At the rev-vdW-DF2 level, a sheet of GeSn2S3Se3 (space group Cm) (1 layer) shows a computed energy band gap of 0.5 eV. At the PBE0@PBE level, Al3BN4 (space group P-43m) shows a computed energy band gap of 5.3 eV. At the PBEsol+D3 level, the zinc-blende AlN (110) surface (slab thickness = 9.3 Å) shows a computed energy band gap of 2.6 eV. In the lab, bulk AlN (zincblende, F-43m) shows a band gap of 5.34 eV. At the DFT-PBEsol level, a (001) film of Ta3GeSi5 (about 13 Å thick ({0001} on the underlying hexagonal axes)) shows a computed energy band gap of 0.0 eV.